DFT results

anatase TiO2 with 1 Nd for Ti and 1 interstitial H in 16 formula units, lowest arrangement found, stress-free, space group Pm, the ideal anatase cell's axes a ≤ b by PBEsol (remark: the same calculation in PBEsol on the r2SCAN+rVV10 structure missed its lab check) -> optical permittivity along a 6.43, optical permittivity along b 6.30, optical permittivity along c 5.85
BaZrO₃ perovskite with combined Bi_Ba and K_Ba substitution (1 and 1 per 8 f.u.), lowest arrangement found, stress-free, space group Pm, pseudocubic axes a ≤ b ≤ c by LDA (remark: the same calculation in PBEsol on the r2SCAN+rVV10 structure missed its lab check) -> optical permittivity along a 5.03, optical permittivity along b 4.94, optical permittivity along c 4.95
perovskite BaTiO3 with 1 Zn for Ba in 8 formula units, stress-free, space group P4mm, pseudocubic axes a ≤ b ≤ c by LDA (remark: the same calculation in PBEsol on the r2SCAN+rVV10 structure missed its lab check) -> optical permittivity along a 6.25, optical permittivity along b 6.25, optical permittivity along c 5.64
perovskite SrZrO3 with 1 Zr vacancy and 2 O vacancies in 8 formula units, lowest arrangement found, stress-free, space group P1, pseudocubic axes a ≤ b ≤ c by LDA (remark: the same calculation in PBEsol on the r2SCAN+rVV10 structure missed its lab check; the perovskite cell is partly reconstructed) -> optical permittivity along a 4.19, optical permittivity along b 4.21, optical permittivity along c 4.17
perovskite SrZrO3 with 1 Mg for Zr and 2 La for Sr in 8 formula units, lowest arrangement found, stress-free, space group P1, pseudocubic axes a ≤ b ≤ c by PBEsol (remark: the same calculation in PBEsol on the r2SCAN+rVV10 structure missed its lab check) -> optical permittivity along a 4.62, optical permittivity along b 4.69, optical permittivity along c 4.68
perovskite BaZrO3 with 1 Ta for Zr and 1 N for O in 8 formula units, lowest arrangement found, stress-free, space group P4, pseudocubic axes a ≤ b ≤ c by PBEsol on r2SCAN+rVV10 geometries (remark: this method missed its lab check; its symmetry isn't settled) -> optical permittivity along a 5.07, optical permittivity along b 5.07, optical permittivity along c 5.24
Ruddlesden-Popper Sr₄Ti₃O₁₀ with Sr-site Ba substitution (x = 1/2 per formula unit), stress-free, space group Amm2, the ideal Ruddlesden-Popper cell's axes a ≤ b by LDA (remark: the same calculation in PBEsol on the r2SCAN+rVV10 structure missed its lab check) -> optical permittivity along a 5.81, optical permittivity along b 5.81, optical permittivity along c 5.56
perovskite (SrTiO₃)_8 containing 2 Sr-site Ba and 2 Ti-site Hf, one quasi-random cell, stress-free, space group Cc, pseudocubic axes a ≤ b ≤ c by LDA (remark: the same calculation in PBEsol on the r2SCAN+rVV10 structure missed its lab check) -> optical permittivity along a 5.69, optical permittivity along b 5.69, optical permittivity along c 5.49
halite-structure MgO with 2 Al on the Mg sublattice and 2 N on the O sublattice, 16 formula units per cell, lowest arrangement found, stress-free, space group Fmmm, pseudocubic axes a ≤ b ≤ c by PBEsol (remark: the same calculation in PBEsol on the r2SCAN+rVV10 structure missed its lab check) -> optical permittivity along a 3.44, optical permittivity along b 3.44, optical permittivity along c 3.41
(Mg + W)-doped rutile TiO₂ (16-f.u. cell, Ti sites substituted with 1 Mg and 1 W), lowest arrangement found, stress-free, space group Fmm2, the ideal rutile cell's axes a ≤ b by PBEsol on r2SCAN+rVV10 geometries (remark: this method missed its lab check) -> optical permittivity along a 7.05, optical permittivity along b 7.05, optical permittivity along c 8.24
(Y + Mo)-doped rutile TiO₂ (16-f.u. cell, Ti sites substituted with 2 Y and 1 Mo), lowest arrangement found, stress-free, space group P1, the ideal rutile cell's axes a ≤ b by LDA (remark: the same calculation in PBEsol on the r2SCAN+rVV10 structure missed its lab check; the rutile cell is partly reconstructed; the rutile cell can't hold a distortion that may lower it) -> optical permittivity along a 6.90, optical permittivity along b 6.85, optical permittivity along c 7.79
rutile-structured TiO₂ with B-for-Ti and F-for-O substitutions (1 and 1, respectively, per 16-f.u. supercell), lowest arrangement found, stress-free, space group P1, the ideal rutile cell's axes a ≤ b by LDA (remark: the same calculation in PBEsol on the r2SCAN+rVV10 structure missed its lab check; the rutile cell can't hold a distortion that may lower it) -> optical permittivity along a 6.77, optical permittivity along b 6.80, optical permittivity along c 8.00
perovskite SrHfO₃ with 1 Zn and 2 Nb both substituting for Hf per 8 formula units, lowest arrangement found, stress-free, space group P-1, pseudocubic axes a ≤ b ≤ c by PBEsol on r2SCAN+rVV10 geometries (remark: this method missed its lab check) -> optical permittivity along a 4.69, optical permittivity along b 4.66, optical permittivity along c 4.68
perovskite SrZrO3 with 1 Ge for Zr in 8 formula units, stress-free, space group P-1, pseudocubic axes a ≤ b ≤ c by LDA (remark: the same calculation in PBEsol on the r2SCAN+rVV10 structure missed its lab check) -> optical permittivity along a 4.62, optical permittivity along b 4.64, optical permittivity along c 4.65
a (111) superlattice of perovskite CaTiO3 and CaHfO3, 3 and 1 cation planes in turn, stress-free, space group P21/c, pseudocubic axes a ≤ b ≤ c by PBEsol (remark: the same calculation in PBEsol on the r2SCAN+rVV10 structure missed its lab check) -> optical permittivity along a 5.73, optical permittivity along b 5.74, optical permittivity along c 5.74
(Ti_Mg)_1(V_Mg)_1 in rock-salt MgO, 16-f.u. cell, lowest arrangement found, stress-free, space group I4/mmm, pseudocubic axes a ≤ b ≤ c by LDA (remark: the same calculation in PBEsol on the r2SCAN+rVV10 structure missed its lab check) -> optical permittivity along a 3.42, optical permittivity along b 3.42, optical permittivity along c 3.37
RP-phase Sr₅Ti₄O₁₃ co-doped with 1 La and 1 Na at the Sr site per 2 f.u., lowest arrangement found, stress-free, space group P1, the ideal Ruddlesden-Popper cell's axes a ≤ b by PBEsol (remark: the same calculation in PBEsol on the r2SCAN+rVV10 structure missed its lab check; its symmetry isn't settled) -> optical permittivity along a 5.75, optical permittivity along b 5.74, optical permittivity along c 5.33
a (110) superlattice of perovskite BaTiO3 and BaSnO3, 3 and 1 cation planes in turn, stress-free, space group Pmm2, pseudocubic axes a ≤ b by PBEsol (remark: the same calculation in PBEsol on the r2SCAN+rVV10 structure missed its lab check) -> optical permittivity along a 5.75, optical permittivity along b 5.75, optical permittivity along c 5.28
perovskite SrZrO3 with 1 Al for Zr and 1 F for O in 8 formula units, lowest arrangement found, stress-free, space group P1, pseudocubic axes a ≤ b ≤ c by LDA (remark: the same calculation in PBEsol on the r2SCAN+rVV10 structure missed its lab check) -> optical permittivity along a 4.50, optical permittivity along b 4.51, optical permittivity along c 4.45
TiO₂ (rutile, 16 f.u.) with Zn-for-Ti substitution (×1) and interstitial Zn (×1), lowest arrangement found, stress-free, space group Cm, the ideal rutile cell's axes a ≤ b by LDA (remark: the same calculation in PBEsol on the r2SCAN+rVV10 structure missed its lab check; the rutile cell can't hold a distortion that may lower it) -> optical permittivity along a 6.96, optical permittivity along b 6.98, optical permittivity along c 8.17
perovskite BaTiO₃ with 1 Al and 1 Nb both substituting for Ti per 8 formula units, lowest arrangement found, stress-free, space group Cm, pseudocubic axes a ≤ b ≤ c by PBEsol (remark: the same calculation in PBEsol on the r2SCAN+rVV10 structure missed its lab check) -> optical permittivity along a 5.89, optical permittivity along b 5.89, optical permittivity along c 5.82
(Ga + Sb)-doped rutile TiO₂ (16-f.u. cell, Ti sites substituted with 1 Ga and 1 Sb), lowest arrangement found, stress-free, space group Fmm2, the ideal rutile cell's axes a ≤ b by PBEsol on r2SCAN+rVV10 geometries (remark: this method missed its lab check) -> optical permittivity along a 6.85, optical permittivity along b 6.85, optical permittivity along c 8.17
perovskite CaTiO3 with 1 C for Ti in 8 formula units, stress-free, space group P1, pseudocubic axes a ≤ b ≤ c by PBEsol (remark: the same calculation in PBEsol on the r2SCAN+rVV10 structure missed its lab check) -> optical permittivity along a 5.42, optical permittivity along b 5.39, optical permittivity along c 5.44
perovskite SrZrO3 with 2 Ga for Zr and 1 O vacancy in 8 formula units, lowest arrangement found, stress-free, space group Amm2, pseudocubic axes a ≤ b ≤ c by PBEsol on r2SCAN+rVV10 geometries (remark: this method missed its lab check) -> optical permittivity along a 4.58, optical permittivity along b 4.58, optical permittivity along c 4.46